Formula  Space group  Method  Density of states at the Fermi level [per eV per atom]
monoclinic Hf$_{4}$Ni$_{3}$Ir  Pm  DFT-r2SCAN  0.63
cubic Ni$_{5}$RhSe$_{8}$  F-43m  DFT-r2SCAN  0.43
monoclinic Ba$_{3}$Ag$_{4}$In$_{2}$  C2/m  DFT-r2SCAN  0.65
Sc3Mg3Co  Fd-3m  DFT-r2SCAN  0.97
Ba3Lu2OsO9  P-3m1  DFT-r2SCAN  0.40
triclinic Pd$_{5}$Ag$_{2}$Au$_{2}$  P-1  DFT-r2SCAN  0.68
tetragonal MgAg$_{2}$Zn$_{2}$  P4/mbm  DFT-r2SCAN  0.19
tetragonal Sr$_{2}$PdGa$_{3}$Ge$_{4}$  P-4m2  DFT-r2SCAN  0.29
cubic Nb$_{15}$Ru  Pm-3m  DFT-r2SCAN  1.18
cubic ScFe$_{4}$As$_{12}$  Im-3  DFT-r2SCAN  0.25
rhombohedral V$_{2}$AuC  R-3m  DFT-r2SCAN  0.55
tetragonal MgHg$_{2}$  I4/mmm  DFT-r2SCAN  0.25